Simulation summary

PBE+U gives Sr2EuCu8Pb3 (space group Pnnm, No. 58) a calculated gap between filled and empty bands at the mesh's k-points, which can be wider than the band gap (0 if under 0.1 eV) of 0.00 eV.
DFT-r2SCAN predicts that Sr5Co2Cr3O14 (space group P1, No. 1) has a calculated gap between filled and empty bands at the mesh's k-points, which can be wider than the band gap (0 if under 0.1 eV) of 0.35 eV.
DFT-r2SCAN predicts that Ba4Cr3SnO12 (space group C2/m, No. 12) has a calculated gap between filled and empty bands at the mesh's k-points, which can be wider than the band gap (0 if under 0.1 eV) of 0.00 eV.
DFT-r2SCAN gives Pb2NiB2O6 (space group P21/c) a calculated gap between filled and empty bands at the mesh's k-points, which can be wider than the band gap (0 if under 0.1 eV) of 1.21 eV.
DFT-PBE predicts that Be15Nb6Ni8 (space group Fm-3m, No. 225) has a calculated gap between filled and empty bands at the mesh's k-points, which can be wider than the band gap (0 if under 0.1 eV) of 0.00 eV.
DFT-r2SCAN gives MnI3O9 (space group P21, No. 4) a calculated gap between filled and empty bands at the mesh's k-points, which can be wider than the band gap (0 if under 0.1 eV) of 0.86 eV.
DFT-r2SCAN gives Fe2TiO5 (space group Cmcm, No. 63) a calculated gap between filled and empty bands at the mesh's k-points, which can be wider than the band gap (0 if under 0.1 eV) of 1.38 eV.
PBE+U predicts that NaCrOF3 (space group P21, No. 4) has a calculated gap between filled and empty bands at the mesh's k-points, which can be wider than the band gap (0 if under 0.1 eV) of 0.80 eV.